{"compound": "SrIr2Zn", "space_group": "R-3m", "system": "Pt substituting for Ir, 1 in 16", "method": "hybrid DFT (HSE06)", "remark": "doubtful: it includes the strain energy of another functional's geometry", "substitution energy [eV]": -0.97}
{"compound": "NiPt2Y3", "system": "film with its surfaces parallel to the (110) planes, about 12 Å thick ({110} on the underlying cubic axes), with Co for the outermost Pt", "method": "DFT (PBEsol)", "mean distance to the nearest neighbour [Å]": 2.786, "height between the outermost atoms [Å]": 9.662, "distance from a replaced site to the nearest atom of the rest of the film [Å]": 2.645}
{"compound": "Ga6MoHf", "space_group": "P4/mmm", "system": "tantalum substitutional on hafnium, 1 in 4", "method": "DFT (r2SCAN)", "substitution energy [eV]": 0.90}
{"compound": "Zn12Nb2TiTa", "space_group": "I4/mmm", "method": "SevenNet-0 (machine-learned potential)", "volume [Å³/atom]": 15.3}
{"compound": "Sn4CdTe5", "space_group": "I4", "system": "(110) facet, 13.9 Å film", "method": "HSE12s", "remark": "doubtful: this k-mesh is coarse for a metal", "ionization energy [eV]": 4.52}
{"compound": "Cs2ThI6", "space_group": "P-3m1", "system": "(10-10) surface, 21.7 Å film", "method": "DFT (r2SCAN)", "electron affinity [eV]": 2.37}
{"compound": "BiCoS2", "space_group": "C2/m", "method": "hybrid DFT (HSE06)", "volume [Å³/atom]": 19.7}
{"compound": "CuNiLa2Si4", "space_group": "Amm2", "method": "HISS", "density of states within about 0.4 eV of the Fermi level [states/eV per atom]": 0.221}
{"compound": "ZrGe2O6", "space_group": "P-31m", "system": "(11-20) surface, 9.8 Å film", "method": "DFT (PBEsol)", "ionization energy [eV]": 7.54}
{"compound": "AuKCl2", "space_group": "P63/mmc", "system": "(11-20) facet, 5.0 Å film", "method": "DFT (PBEsol)", "calculated smallest direct gap [eV]": 3.848}
{"compound": "IrBiSb", "space_group": "P-1", "system": "neutral Sb-on-Bi antisite, 36-atom cell", "method": "DFT-LDA", "calculated gap between filled and empty levels [eV]": 0.050}
{"compound": "AlCu2", "space_group": "Cmcm", "system": "(001) facet, 6.4 Å film", "method": "DFT (PBEsol)", "density of states within about 0.2 eV of the Fermi level [states/eV per atom]": 0.412}
{"compound": "Mg5Rh4Ga2", "space_group": "P-1", "system": "neutral Rh vacancy (11-fold site), 33-atom cell", "method": "DFT (r2SCAN)", "density of states within about 0.4 eV of the Fermi level [states/eV per atom]": 0.278}
{"compound": "Zr2HfS6", "space_group": "P-31m", "method": "rev-vdW-DF2", "elastic constant C44 [GPa]": 11.21, "Poisson's ratio (Hill average)": 0.215}
{"compound": "211 MAX phase AlV2C", "system": "oxygen substitutional on carbon, 1 in 8", "method": "DFT (r2SCAN)", "density of states within about 0.4 eV of the Fermi level [states/eV per atom]": 0.558}
{"compound": "MgIr4Zn2Ga", "space_group": "P4/mmm", "system": "Si substituting for Ga, 1 in 4", "method": "r²SCAN+SOC", "remark": "doubtful: it includes the strain energy of another functional's geometry", "substitution energy [eV]": -1.06}
{"compound": "Zn5Ir6Ge", "space_group": "Cmmm", "system": "(010) facet, 6.4 Å film", "method": "hybrid DFT (HSE06)", "work function [eV]": 4.93}
{"compound": "RhLiNa2Cl6", "space_group": "R3", "system": "neutral sodium vacancy (site 1 of 2), 30-atom cell", "method": "r²SCAN+D3(BJ)-ATM", "net spin moment of the cell [μB]": 1, "largest spin moment on one atom [μB]": 0.360}
{"compound": "Cr3Ge", "space_group": "Pm-3n", "system": "Cd substituting for Ge, 1 in 8", "method": "r²SCAN+SOC", "density of states within about 0.4 eV of the Fermi level [states/eV per atom]": 0.725}
{"compound": "AlGa2B5N8", "space_group": "R3m", "system": "carbon substitutional on nitrogen (site 6 of 8), 3.12% C", "method": "TASK", "remark": "doubtful", "net spin moment of the cell [μB]": 1.013}
{"compound": "ZrHgS2", "space_group": "C2/c", "system": "(100) surface, 15.5 Å film", "method": "DFT (PBEsol)", "surface energy [J/m2]": 0.32}
{"compound": "ordered Sn0.5Si1.5GeC", "space_group": "Fmm2", "system": "(110) facet, 9.8 Å film", "method": "DFT (PBEsol)", "electron affinity [eV]": 4.46}
{"compound": "Sr4Ca6Pd3Ir", "space_group": "P1", "method": "SOGGA11", "density of states within about 0.4 eV of the Fermi level [states/eV per atom]": 0.513}
{"compound": "KAgReBr3Cl3", "space_group": "P1", "method": "hybrid DFT (HSE06)", "largest spin moment on one atom [μB]": 2.616, "energy of mixing from KAgReCl6 and KAgReBr6 in the P312 structure [meV/atom]": -1.493}